Experimentally, CdTe (F-43m) has a shear modulus of 13.9 GPa (polycrystal) and a Young's modulus of 38.4 GPa. GGA-PBEsol gives wurtzite CdTe (wurtzite-type initial configuration) an isotropic shear modulus μ (Hill approximation) of 13.72 GPa, an E$_{VRH}$ of 37.06 GPa, an elastic modulus C$_{11}$ of 60.55 GPa, an elastic modulus C$_{12}$ of 34.23 GPa and an elastic modulus C$_{13}$ of 27.91 GPa.